harmonic transition-state theory on optB88-vdW//rev-vdW-DF2 run on reaction Ru(CH2CHCHCH2)(PhEt)* → Ru(cyclo[C(CHCH3)CHCHCHCHCH])(CH2CHCHCH2)* + H* on Ru(0001) precovered with 0.6 PhEt per nm², 1.59 nm² cell, PhEt: ethylbenzene (remark: the same calculation in rev-vdW-DF2 missed its lab check on clean surfaces' barriers; may be too fast, as any rise to the separated fragments isn't counted) finished: log10 of the forward rate constant in s⁻¹ at 200 °C = 10.2, log10 of the forward rate constant in s⁻¹ at 300 °C = 10.7, log10 of the forward rate constant in s⁻¹ at 400 °C = 11.1, log10 γ (reaction probability per gas-phase collision with the surface, no blocking by the layer, 300 °C) = 0.0
harmonic transition-state theory on rev-vdW-DF2 run on H-elimination step cyclo[C(CH₂)CHCHCHCHCH]* → cyclo[C(CH)CHCHCHCHCH]* + H* on an Mo(110) slab (remark: this method missed its lab check on barriers) finished: log10 of the forward rate constant in s⁻¹ at 200 °C = 6.1, log10 of the forward rate constant in s⁻¹ at 300 °C = 7.3, log10 of the forward rate constant in s⁻¹ at 400 °C = 8.2, log10 kb (s⁻¹ per site, unit coverages) at 300 °C = 5.4